DFT results

Ag3CuS2 [I41/a], +1.6% biaxial strain in the (001) plane by r2SCAN+D4 (remark: doubtful) => directional harmonic mean hole mass ⟨1/m$_{h}$*⟩⁻¹ 0.715 mₑ